the gas-phase dissociative ionization e⁻ + BCl(NH2) → B(NH2)⁺ + Cl + 2 e⁻ by CCSD(T)//ωB97X-D3(BJ) (remark: not checked against measurements) -> thermodynamic threshold (T = 0 K) 12.67 eV